{"formula": "AgInZn2", "sg": "#8", "xc": "r²SCAN", "mean Bader charge (Ag) [e]": -0.34, "mean Bader charge (Zn) [e]": 0.08, "mean Bader charge (In) [e]": 0.18}
{"formula": "AgHgGe2O6", "sg": "C2/c", "xc": "r²SCAN", "mean Bader charge (Ag) [e]": 1.10, "mean Bader charge (Hg) [e]": 1.10, "mean Bader charge (Ge) [e]": 2.47, "mean Bader charge (O) [e]": -1.19}
{"formula": "CuMnO12V4", "sg": "#5", "xc": "r2SCAN+U", "mean Bader charge (Cu) [e]": 1.34, "mean Bader charge (Mn) [e]": 1.68, "mean Bader charge (V) [e]": 2.31, "mean Bader charge (O) [e]": -1.02}
{"formula": "AgAl4PtSr2", "sg": "#38", "xc": "r²SCAN", "mean Bader charge (Sr) [e]": 1.34, "mean Bader charge (Pt) [e]": -3.89, "mean Bader charge (Ag) [e]": -2.38, "mean Bader charge (Al) [e]": 0.90}